Simulation summary

When Mn$_{3}$C$_{2}$ (space group No. 167) is calculated with r2SCAN meta-GGA, the lattice constant a is 4.991 angstrom, the unit-cell parameter c is 13.31 angstrom, the density ρ is 6.553 g cm⁻³, the mean NN distance is 1.948 angstrom and the min. internuclear distance is 1.948 angstrom.